diamond cubic Si [Fd-3m], N on Si's site next to interstitial N, charge 0, C2 symmetry | HSE06 at r2SCAN's lattice | ⟨d(N–Si)⟩ (other N of the defect pair, 3 neighbors, 64-site cell, 1 k-point): 1.795 Å | average N–Si bond length over 3 bonds to one of the defect's two N atoms in a 64-site supercell with one k-point: 1.795 Å